First-principles data

Q: What does r²SCAN give for an O vacancy near the interface of HfO2/SiO2 on Si(001) (1.1 Å into the amorphous HfO2 from interface 2, the first interface of SiO2 with HfO2, at a site bonded to 3 Hf) (remark: one site in one model; a metastable level in HSE06; not converged with the cell's size; a lower structure may be missing; the same calculation in HSE06 missed its lab check)?
A: The trap energy E$_{T}$ − E$_{V}$ for the +2/+1 transition, referenced to the Si valence band is 0.71 eV.

Task: estimate the TASK result for a Si vacancy near the interface of SiO2 on Si(001) (model 3) (3.4 Å into the Si from interface 1) (remark: one site in one model; a nearby site is lower; a lower state of another sort isn't counted; includes a wider rearrangement of the stack; the same calculation in HSE06 missed its lab check).
Answer: trap energy E$_{T}$ − E$_{V}$ for the 0/-1 transition, referenced to the Si valence band 0.70 eV

Task: estimate the HISS result for missing O atom near the interface of a Si$_{4}$O$_{5}$N$_{2}$ film on Si(001) (4.3 Å into the amorphous Si4O5N2 from interface 1, at a site bonded to 2 Si) (remark: one site in one model; a metastable level in HSE06; the same calculation in HSE06 missed its lab check).
Answer: trap energy E$_{T}$ − E$_{V}$ for the +2/+1 transition, referenced to the Si valence band 0.04 eV

Q: What does TASK give for missing N atom near the interface of a Si$_{3}$N$_{4}$ film on Si(001) (0.2 Å into the amorphous Si3N4 from interface 2, at a site bonded to 3 Si) (remark: one site in one model; the same calculation in HSE06 missed its lab check)?
A: The trap energy E$_{T}$ − E$_{V}$ for the 0/-1 transition, referenced to the Si valence band is 0.50 eV.

Q: What does HISS give for a Si vacancy near the HfO$_{2}$/Si(001) interface (1.7 Å into the Si from interface 1, the upper (001) face of Si against HfO2, at a site bonded to 4 Si) (remark: one site in one model; includes a wider rearrangement of the stack; not converged with the cell's size; the same calculation in HSE06 missed its lab check)?
A: The trap energy E$_{T}$ − E$_{V}$ for the +2/+1 transition, referenced to the Si valence band is 0.17 eV and the trap energy E$_{T}$ − E$_{V}$ for the +1/-1 transition, referenced to the Si valence band is 1.28 eV.